DFT results

## the reaction BH* → B* + H* on Mo(110) precovered with 10.7 F per nm², 1.12 nm² cell
harmonic transition-state theory on r2SCAN+rVV10//rev-vdW-DF2 results
remark: the same calculation in rev-vdW-DF2 missed its lab check on clean surfaces' barriers; the layer has a lower arrangement that the search missed; the barrier may be too high, as the path starts above the reactants' lowest state
log₁₀(k_−1/s⁻¹), reverse step, per site with θ = 1 for each reacting adsorbate, T = 300 °C: 8.6

## dissociation of adsorbed HCN into CN* and H* on Si-terminated t-MoSi₂(112) (tetragonal)
harmonic transition-state theory on r2SCAN+rVV10//rev-vdW-DF2 results
remark: the same calculation in rev-vdW-DF2 missed its lab check on barriers
log₁₀(k_−1/s⁻¹), reverse step, per site with θ = 1 for each reacting adsorbate, T = 300 °C: 1.8
log10 of the reaction probability per gas-surface collision at 300 °C: 0.0

## Ru(C₂H₅)Cl(CO)₃* → RuCl(CO)₃* + C₂H₅* on Ru(0001)
harmonic transition-state theory on optB88-vdW//rev-vdW-DF2 results
remark: the same calculation in rev-vdW-DF2 missed its lab check on barriers; only an estimate, as no saddle converged
log₁₀(k_−1/s⁻¹), reverse step, per site with θ = 1 for each reacting adsorbate, T = 300 °C: -3.7